Simulation summary

[rVV10] (10-10) D019 trititanium aluminide surface, film thickness 9.9 Å: vacuum work function = 3.67 eV